Calculations on Sr₂Rh₃Sb₄ (space group #69) with HSEsol yield a N(E) within ~0.2 eV of EF of 0.503 states/eV per atom. Calculations on the (100) surface of Ti₄CrGa₃ (space group #139) (4.3 Å thin film) with r2SCAN yield a N(E) within ~0.2 eV of EF of 1.147 states/eV per atom. With r2SCAN, we obtain for the (100) surface of TiCoGeSi (space group #31) (7.6 Å thin film) a N(E) within ~0.2 eV of EF of 0.681 states/eV per atom. With vdW-DF2, we obtain for the (110) surface of Pt₄PdAu (space group #123) (7.9 Å thin film) a N(E) within ~0.2 eV of EF of 1.628 states/eV per atom. With HSE06, we obtain for V₃Mo₄ (space group #139) a N(E) within ~0.2 eV of EF of 0.489 states/eV per atom. With r²SCAN+D3(BJ)-ATM, we obtain for the (101̄1) surface of La₆NbO₁₂ (space group #148) (13.2 Å thin film) a N(E) within ~0.2 eV of EF of 0.450 states/eV per atom. Calculations on a thin film exposing the (100) face of HfTi₂Al₂ (≈7-Å-thick layer, indices in the ordered crystal's lattice basis) with LDA yield a N(E) within ~0.2 eV of EF of 1.315 states/eV per atom. With r²SCAN+SOC, we obtain for the (112̄0) surface of Mo₄C₃ (space group #160) (4.5 Å thin film) a N(E) within ~0.2 eV of EF of 0.490 states/eV per atom. Calculations on the (112̄0) surface of Zr₂C (space group #166) (5.0 Å thin film) with MS0 yield a N(E) within ~0.2 eV of EF of 0.901 states/eV per atom. With LDA, we obtain for NiBi₄ (space group #125) a N(E) within ~0.2 eV of EF of 0.489 states/eV per atom. With PBEsol, we obtain for the (110) surface of TiAu₂Al (space group #225) (11.3 Å thin film) a N(E) within ~0.2 eV of EF of 0.774 states/eV per atom. Calculations on a thin film exposing the (110) face of Sc₃AuAl₂ (about 10 Å thick, with gallium in place of the outermost aluminum) with PBEsol yield a N(E) within ~0.2 eV of EF of 0.934 states/eV per atom.